Computed values

Task: estimate the PBEsol result for S on Ge's site in zinc-blende GeSi (F-43m) (ordered model, neutral) (remark: rough, as its electronic state depends on the k-points; the force constants are rough).
Answer: on-site IFC of S (softest axis) 3.1 eV/Å², middle eigenvalue of the on-site force-constant matrix of S 3.1 eV/Å² and S self-force constant along the stiffest principal axis 6.2 eV/Å²